Q: What does r²SCAN give for ScZn$_{2}$F$_{7}$ (No. 2) (spin polarisation off)?
A: The volume is 12.2 Å³ per atom.

Q: What does r2SCAN+rVV10 give for Ni3CuGeSi3 (Pm)?
A: The volume is 12.5 Å³ per atom.